Formula; Functional; Spacing [Å]
Al3Sc(111) on LaOBr(001) (matlockite structure); r2SCAN+rVV10; 3.18
Al(111) bonded to Sb2O3(100); r2SCAN+rVV10; 3.00
Pb(111) on CaF2(111) (fluorite structure); r2SCAN+rVV10; 3.03
Pb(111) bonded to MgAl2O4(001); r2SCAN+rVV10; 3.10
Au(001) bonded to YAlO3(010); r2SCAN+rVV10; 2.38
Cd(0001) bonded to SnO(001); r2SCAN+rVV10; 3.32
Cd(0001) bonded to Pb-terminated PbTiO3(100); r2SCAN+rVV10; 2.98
Ag(001) bonded to NaCl(001); r2SCAN+rVV10; 2.96